ωB97M-V//ωB97X-D3(BJ) predicts that the gas-phase DEA pathway from Sn(NH2)4 to the fragment anion NH2⁻ and its neutral counterpart Sn(NH2)3 (remark: not checked against measurements) has a thermochemical threshold energy at 0 K of 2.47 eV. ωB97M-V//ωB97X-D3(BJ) predicts that the gas-phase ion-pair formation e⁻ + Ru(OMe)3 → Ru(OMe)2⁻ + OCH3⁺ (rearranged) + e⁻ (remark: not checked against measurements) has a thermochemical threshold energy at 0 K of 8.39 eV. r²SCAN-D4/SMD//B3LYP-D4 predicts that the aqueous cleavage of the Si-N bond of Si(NH2)2F-NHSiH3 (a cluster model of silicon nitride) by water (helped by H3PO4) (3 further explicit waters, etchant at 1 mol/L, an alternative to the lowest path found, associative path) (remark: this method missed its lab check; ωB97M-V's Si-N barriers are far below those from measured etch rates) has a Gibbs energy barrier at 25 °C (largest rise from the reactants or any minimum reached first) of 93.2 kJ/mol. HSE06 gives a Si dangling bond (backed by three Si, a model of the Pb1 centre) with B in place of the Si near the interface of Si4O5N2 on Si(001) (1.1 Å into the Si from interface 2) (remark: one site in one model; one charge is only metastable; this method missed its lab check) a transition level above valence band of Si (0/-1) of 1.17 eV. PBE0-D3(BJ)//ωB97X-D3(BJ) predicts that the gas-phase dissociative ionization e⁻ + TiCpH2 → TiCpH⁺ + H + 2 e⁻ (remark: not checked against measurements) has a thermochemical threshold energy at 0 K of 8.89 eV. rev-vdW-DF2 gives CH3CCH2 on N-terminated ε-TaN(10-11) a shortest bond from adsorbate C to surface Ta of 2.20 Å, a shortest bond from adsorbate H to surface Ta of 2.09 Å, a longest C-H bond length within the adsorbate of 1.16 Å and a longest C-C bond length within the adsorbate of 1.52 Å. r²SCAN + Boltzmann transport with a constant mean free path predicts that HfGeTe [P4/nmm] (r2SCAN structure) (remark: not checked against measurements) has a transverse orbital magnetoresistance Δρ/ρ (averaged over three axes, with field times mean free path at 100 T nm) of 3.5 %, a transverse orbital magnetoresistance Δρ/ρ (averaged over three axes, with field times mean free path at 1000 T nm) of 110 %, a longitudinal orbital magnetoresistance Δρ/ρ (averaged over three axes, with field times mean free path at 100 T nm) of 3.1 % and a longitudinal orbital magnetoresistance Δρ/ρ (averaged over three axes, with field times mean free path at 1000 T nm) of 60 %. PBE0-D3(BJ)/SMD//B3LYP-D4 predicts that the cleavage of the Zr–O bond by aqueous HF2⁻ in the Zr(OH)3-OZr(OH)3 cluster model of ZrO2 (3 further explicit waters, etchant at 1 mol/L, a path on which the metal first binds the new group) (remark: this method missed its lab check; includes the metal's uptake of water; the metal may hold too few waters; forms with a further bridge, which can be much lower, were left out) has a Gibbs energy of the reactant complex relative to the separated reactants (25 °C) of -21.7 kJ/mol, a Gibbs energy of the first transition state relative to the separated reactants (Zr-F forms, 25 °C) of -2.6 kJ/mol, a Gibbs energy of the first intermediate relative to the separated reactants (with the bond whole and a new group other than water on the metal, 25 °C) of -73.5 kJ/mol, a Gibbs energy of the second transition state relative to the separated reactants (Zr-F forms, 25 °C) of -39.3 kJ/mol, a Gibbs energy of the second intermediate relative to the separated reactants (with the bond whole and a new group other than water on the metal, 25 °C) of -100.3 kJ/mol and a Gibbs energy of the third transition state relative to the separated reactants (2 H transfers, 25 °C) of -64.9 kJ/mol. ωB97X-D3(BJ) gives the transition state of the gas-phase ligand exchange Ru(CH3)Cp(CO)2 + AlH3 → RuH(CH3)(CO)2 + AlH2Cp (singlet path, step 1 of 2) a Ru-C distance (bond that the reaction breaks) of 2.27 Å, a Ru-C Mayer bond order (bond that the reaction breaks) of 1.24, a Al-H distance (bond that the reaction breaks) of 1.60 Å, a Al-H Mayer bond order (bond that the reaction breaks) of 0.78, a Ru-H distance (bond that the reaction forms) of 2.36 Å and a Ru-H Mayer bond order (bond that the reaction forms) of 0.14. transition-state theory on HSE06//r²SCAN+rVV10 with r²SCAN+rVV10's prefactor predicts that a single Ag adatom on Si(100)-(2×1), with one Cl on each dimer atom (remark: the same calculation in r2SCAN+rVV10 missed its lab check on barriers; may depend on the cell and k-mesh) has a rate per path of hopping in the second easiest direction (25 °C) of 630 s⁻¹, a rate per path of hopping in the second easiest direction (100 °C) of 43000 s⁻¹, a rate per path of hopping in the second easiest direction (250 °C) of 5.2e+06 s⁻¹ and a rate per path of hopping in the second easiest direction (400 °C) of 7.5e+07 s⁻¹. HSE06 gives substitutional Cl in C [#227] (with the pure elements as reservoirs) (remark: not checked against measurements) a formation energy with Fermi level in mid gap of 15.23 eV, a most stable charge with Fermi level in mid gap of 0.00 e, a formation energy with Fermi level at valence band top (charge +2) of 11.26 eV, a formation energy with Fermi level at valence band top (charge +1) of 12.66 eV, a formation energy with Fermi level at valence band top (charge 0) of 15.23 eV and a formation energy with Fermi level at valence band top (charge -1) of 19.08 eV. HSE06 predicts that the complex formed by an Al atom occupying a Si lattice site and a N vacancy defect in beta-Si3N4 (in its lowest form at each charge) (remark: the supercell may bias an open shell's anisotropy; not checked against measurements) has a transition level above the valence band top at a hydrostatic volume change of -1.5% (0/-1) of 3.632 eV, a transition level above the valence band top at a hydrostatic volume change of +1.5% (0/-1) of 3.530 eV, a transition level above the valence band top at -2% biaxial strain in the (001) plane (0/-1) of 3.779 eV, a transition level above the valence band top at +2% biaxial strain in the (001) plane (0/-1) of 3.419 eV, a transition level above the valence band top at -1% strain under uniaxial stress along [100] in the most favourable orientation (0/-1) of 3.565 eV and a transition level above the valence band top at +1% strain under uniaxial stress along [100] in the most favourable orientation (0/-1) of 3.478 eV. LAK on r²SCAN geometries gives an O atom (bonded to 1 In, 2 Ga and 1 Zn; to 1 In and 2 Ga without the defect; 3.36 Å from the defect) at an O vacancy holding two H (charge +2; as one H on metal and a hydroxyl; the missing O was bonded to 2 In, 1 Ga and 1 Zn; nearest metals Ga at 1.7 Å, Zn at 2.2 Å, In at 2.3 Å, In at 2.3 Å and In at 3.7 Å) in a-InGaZnO4 (cooling rate 270 K/ps) (remark: such values missed their lab check; a learned potential made the glass) a quadrupole coupling C_Q of ¹⁷O of -3.37 MHz. r²SCAN+rVV10+SOC predicts that Sn on Te's site in free-standing monolayer 2H-MoTe2 (remark: such values missed their lab check) has a transition level above valence band (-1/-2) of 1.36 eV, a transition level below conduction band (-1/-2) of -0.32 eV and a transition level relative to the vacuum level (-1/-2) of -3.59 eV. HISS predicts that a Ga antisite on the N site in wurtzite GaN [#186] (net spin 1 μB at charge +3 and 2 μB at charge +2, in a metastable form at charge +2) (remark: one charge is never the lowest (negative U); one vibration describes it poorly; such barriers missed their lab check, and real ones can be far lower) has a Marcus capture barrier (electron capture at charge +3) of 0.38 eV. r²SCAN predicts that self-trapped holes (a peroxide at charge +2) in amorphous Ga2O3 (charge +2, as a peroxide ion, with O bonded to Ga at 1.93 Å, Ga at 1.97 Å, and O bonded to Ga at 1.93 Å, Ga at 2.05 Å) (remark: a learned potential made the glass) has a O-O bond length of 1.489 Å, a highest harmonic wavenumber of the defect's atoms, with the host held of 861 cm-1 and a mean Bader charge of that O of -0.69 e. harmonic transition-state theory on rev-vdW-DF2 predicts that the loss of one O atom from adsorbed CH2CCHC(CH2)O to the Mo(111) surface, leaving CH2CCHCCH2* and O* (remark: this method missed its lab check on barriers) has a log10 of the forward rate constant in s⁻¹ (200 °C) of 4.3, a log10 of the forward rate constant in s⁻¹ (300 °C) of 5.9, a log10 of the forward rate constant in s⁻¹ (400 °C) of 7.0 and a log10 of the backward rate constant in s⁻¹ (300 °C, per site at unit coverages) of 0.2. optB88-vdW//rev-vdW-DF2 predicts that the reaction AlH3(N(CH3)3)* → AlH2(N(CH3)3)* + H* on Al/Ni-terminated NiAl(110) precovered with 1.2 acac per nm² (1.64 nm² cell, acac: acetylacetonate) (remark: the same calculation in rev-vdW-DF2 missed its lab check on clean surfaces' barriers; the clean surface's cell may differ in width) has an energy of the transition state less that on the clean surface, both relative to the gas of -0.01 eV. binary-encounter-Bethe (BEB) theory on Hartree-Fock orbitals with an ωB97M-V threshold gives gaseous Sn(dmamp)2 (name: bis(1-dimethylamino-2-methyl-2-propoxo)tin) (remark: not checked against measurements) a total electron-impact ionization cross section at 8 eV of 0.262 Å², a total electron-impact ionization cross section at 10 eV of 0.922 Å², a total electron-impact ionization cross section at 12 eV of 2.03 Å², a total electron-impact ionization cross section at 15 eV of 5.13 Å², a total electron-impact ionization cross section at 20 eV of 13.8 Å² and a total electron-impact ionization cross section at 30 eV of 27.3 Å². r²SCAN+rVV10 gives N2O adsorbed on bare α-Al2O3(0001) (coverage 0.73 per nm², intact) an adsorption energy (negative if bound) of -0.70 eV. r²SCAN gives a S atom occupying a C lattice site in 4H-SiC (in its lowest form at each charge) (remark: not checked against measurements) a lowest principal value of the elastic dipole (positive if it expands the crystal) (charge +2, Fermi level at the valence band top) of 8.0 eV, a middle principal value of the elastic dipole (positive if it expands the crystal) (charge +2, Fermi level at the valence band top) of 17.1 eV and a highest principal value of the elastic dipole (positive if it expands the crystal) (charge +2, Fermi level at the valence band top) of 17.1 eV. scalar-relativistic MP2 predicts that an isolated pair of neutral Cd and Hg atoms (lowest electronic state found, relative to the separate atoms) (remark: not checked against measurements) has an interaction energy (0.9 Å apart) of 506.6 eV, an interaction energy (1 Å apart) of 325.1 eV, an interaction energy (1.1 Å apart) of 211.8 eV, an interaction energy (1.2 Å apart) of 140.1 eV, an interaction energy (1.3 Å apart) of 93.40 eV and an interaction energy (1.4 Å apart) of 61.77 eV. HSE06 gives polar o-ZrO2 with 6.25% of the cations replaced by C (stress-free, one quasi-random Zr30C2O64 cell) (remark: not checked against measurements) a calculated band gap (counting any defect levels) of 5.33 eV. rev-vdW-DF2 predicts that TiI4 adsorbed on the Si/Ti termination of Ti5Si3(0001) (remark: the program warned about an electronic state; some starts fell apart, so it may be short-lived) has a zero-point energy change on adsorption of 0.01 eV, a net Bader charge on the adsorbate of -0.83 e, a work function change on adsorption (one adsorbate per 1.44 nm²) of -0.08 eV and a highest harmonic wavenumber of the adsorbate of 254 cm-1. r²SCAN+rVV10//rev-vdW-DF2 predicts that CH4* dissociation to CH3* + H* on the IrAl(110) surface exposing both Al and Ir (remark: not checked against measurements) has a reaction energy (each species adsorbed separately) of -0.18 eV. r²SCAN+rVV10 gives an unsupported (210) thin film of brookite-phase TiO2 with 6 cation layers (indexed on a 9.2 × 5.4 × 5.1 Å cell, bare) (remark: not checked against measurements) a mean cation Bader charge in cation layer 1 (counted from the surface, mean of both faces) of 2.30 e, a mean cation Bader charge in cation layer 2 (counted from the surface, mean of both faces) of 2.35 e and a mean cation Bader charge in cation layer 3 (counted from the surface, mean of both faces) of 2.35 e. r²SCAN gives Pt2Si [#139] (in tension along [110], other stresses relaxed) a stiffness of the softest long-wavelength acoustic wave (at 2.1% tensile strain) of 7.3 GPa. rev-vdW-DF2 gives Pt(cyclo[CCHCHCHCH]) adsorbed on Si-terminated PtSi(011) (axes b < a < c) a net Bader charge on the adsorbate of -1.71 e, a work function change on adsorption (one adsorbate per 1.58 nm²) of -0.44 eV and a highest harmonic wavenumber of the adsorbate of 3112 cm-1. optB88-vdW//rev-vdW-DF2 gives Si2Cl6 adsorbed on Ni-terminated δ-Ni2Si(100) (axes b < a < c) (remark: the same calculation in rev-vdW-DF2 missed its lab check) an adsorption energy (negative if bound) of -1.19 eV and a formation energy (against HCl(g), SiH4(g) and H2(g)) of -6.10 eV. r²SCAN+rVV10 gives a slab model of the orthorhombic Pbcn Hf0.5Zr0.5O2 (111) surface (free-standing, 5 cation layers) (indexed on a 4.9 × 5.7 × 5.2 Å cell, Hf and Zr in alternate planes, with 2 H2O taken up on each face per 48 Å² cell) (remark: not checked against measurements; sensitive to the arrangement of H) a mean bond length of OH bound to 2 cations (at the face with the higher vacuum level) of 2.14 Å, a mean Bader charge of OH bound to 2 cations (at the face with the higher vacuum level) of -0.68 e, a mean bond length of H2O bound to 1 cation (at the face with the higher vacuum level) of 2.25 Å and a mean Bader charge of H2O bound to 1 cation (at the face with the higher vacuum level) of 0.00 e. r²SCAN-D4//ωB97X-D3(BJ) predicts that the gas-phase dissociative ionization e⁻ + MoF5(NHMe) → MoF5 + NHMe⁺ (rearranged) + 2 e⁻ (remark: not checked against measurements) has a thermochemical threshold energy at 0 K of 8.59 eV. rev-vdW-DF2 predicts that pseudomorphic Zn/ML-MoS2, where ML denotes a single layer of MoS2 (remark: the same calculation in r2SCAN+rVV10 missed its lab check on wetting) has an energy per atom to add monolayer 1 from the unstrained bulk metal (negative if it wets) of 0.63 eV, an energy per atom to add monolayer 2 from the unstrained bulk metal of 0.24 eV, an energy per atom to add monolayer 3 from the unstrained bulk metal of 0.14 eV, a change in surface energy from the first monolayer, against the bulk metal of 1.17 J/m² and a binding energy per atom of the first monolayer against free atoms (positive if bound) of 0.47 eV.